DFT results

r2SCAN gives tetragonal TaPt4Zn3 intermetallic in P4/mmm a width of the energy range where the principal components of Re ε differ in sign of 0.00 eV and an interband ε_2 averaged over 800–2500 nm of 37.
HSE06 gives monoclinic Li4CuNpO6 (lithium copper neptunium oxide) in C2 a calculated energy band gap of 3.0 eV.